compound & symmetry & system & theory & result \\
\hline
PdHg & P213 & - & HSE06 & theoretical band gap 0.00 eV \\
IrF4 & Fdd2 & (010) surface, 11.9 Å film & r2SCAN & net magnetic moment μ 0.36 μB per atom \\